DFT results

When Mo(cyclo[C(CHCH3)CHCHCHCHCH])(PhEt) adsorbed on Mo(111) (PhEt: ethylbenzene) is calculated with RPBE//rev-vdW-DF2 (remark: the same calculation in rev-vdW-DF2 missed its lab check), the E_form (ref. Mo(s), CH4(g), H2(g)) is 16.72 eV.
We ran r2SCAN meta-GGA on Si (silicon) [No. 227] ([210] tensile deformation with full transverse and shear relaxation) and found that its length of the most stretched Si–Si bond at 12.5% tensile strain is 2.473 Å, its length of the most stretched Si–Si bond at 15% tensile strain is 2.499 Å, its length of the most stretched Si–Si bond at 17.5% tensile strain is 2.525 Å, its length of the most stretched Si–Si bond at 20% tensile strain is 2.552 Å, its length of the most stretched Si–Si bond at 22.5% tensile strain is 2.572 Å and its length of the most stretched Si–Si bond at 25% tensile strain is 2.593 Å.
When tricarbonyl(trimethylenemethane)ruthenium adsorbed on a full inhibitor layer of aniline (bound by aniline → C6H6N* + H*; 4.5 per nm²), less one molecule per cell, on bare C54-TiSi2(001) (1.57 nm² cell, gas at 10 Pa) is calculated with transition-state theory on r²SCAN+rVV10 (remark: not checked against measurements; the slab has a lower form; with estimated vibrations), the log10 of the equilibrium fractional coverage by the intact molecule at 250 °C, ignoring reactions is -8.3.
We ran ωB97M-V//r²SCAN+rVV10 on the reaction Al(CH3)* + 2 F* → Al vacancy + AlF2(CH3)(g) at a top Al atom (originally bonded to 4 F and 2 O) on amorphous AlOF (in a rebuilt form of the surface, 1.39 nm² cell) (remark: not checked against measurements; one site of one small amorphous model) and found that its energy to desorb the etch product is 5.00 eV.
When polar orthorhombic (Pca21) ZrO2 with Ba on 9.38% of the cation sites and compensating vacancies on 4.69% of the O sites (stress-free, one quasi-random Zr29Ba3O61 cell) is calculated with r²SCAN+rVV10 (remark: not checked against measurements; the polar phase is strongly distorted), the calculated E_g (counting any defect levels) is 4.09 eV.
When the Ge(110)/GeO2 interface structure (interface number 2) is calculated with TASK (remark: one small model of the interface; the same calculation in HSE06 missed its lab check), the ΔE_v (Ge VBM − a-GeO2 VBM) is 2.99 eV and the electron barrier height from the Ge CBM to the amorphous GeO2 CBM is 1.51 eV.
When a Zn atom (bonded to 4 O; 2.42 Å from the defect) at interstitial H (charge +1; as a hydroxyl; nearest metals Zn at 2.3 Å, Zn at 2.4 Å, Zn at 2.5 Å, Zn at 2.7 Å and Zn at 2.7 Å) in amorphous Ga-Zn oxide (Ga:Zn = 1:5) is calculated with r2SCAN meta-GGA (remark: such values missed their lab check; a learned potential made the glass; includes a lasting rearrangement of the glass; the sign means little, as η is near 1), the ⁶⁷Zn C_Q is 38.4 MHz and the quadrupole asymmetry parameter η is 0.90.
We ran r2SCAN meta-GGA on an O atom (bonded to 2 In and 2 Zn at 1.99 to 2.23 Å) (the lower in coupling of 2 such) in a-InZnO (In:Zn = 1:2) (quenched structure 1, no defects) (remark: such values missed their lab check; a learned potential made the glass) and found that its C_Q (e²qQ/h) of ¹⁷O is -1.95 MHz and its quadrupole asymmetry parameter η is 0.50.
When the reaction cyclo[C(CHCH3)CHCHCHCH]* → cyclo[C(CCH3)CHCHCHCH]* + H* on Al/Ni-terminated NiAl(110) is calculated with harmonic transition-state theory on RPBE//rev-vdW-DF2 (remark: the reactant is unbound in this method, so this means little), the log10 of the rate constant of the forward reaction in s⁻¹ at 200 °C is 2.3, the log10 of the rate constant of the forward reaction in s⁻¹ at 300 °C is 4.2 and the log10 of the rate constant of the forward reaction in s⁻¹ at 400 °C is 5.6.
When the gas-phase reaction In(tBu)Cl2 → InHCl2 + Me2C=CH2 is calculated with PBE0-D3(BJ) (remark: not checked against measurements), the enthalpy change of the reaction at 298 K is 97.5 kJ mol⁻¹ and the entropy change of the reaction at 298 K and 1 bar is 159 J/(mol K).
When an extra In atom in amorphous Ta2O5 (charge +1, mean over cells' lowest sites) is calculated with r2SCAN meta-GGA (remark: a learned potential made the glass), the net atomic charge of In from Bader analysis is 0.92 e and the net magnetic moment (spin) is 0 μ_B.
When an O vacancy near the interface of HfO2 on Si(001) (0.3 Å into the amorphous HfO2 from interface 1, the upper (001) face of Si against HfO2, total charge 0, reaction: among the atoms of the O vacancy + H2, a step that breaks Si-H, Si-H and O-Hf and forms Si-H and Si-H) is calculated with HISS (remark: one path at one site in one model; not checked against measurements), the initial-state energy on the reaction path, measured from the bare neutral site and isolated H2 is 0.15 eV and the final-state energy, E_FS, with the bare neutral site and H2 in the gas phase as the energy zero is 0.44 eV.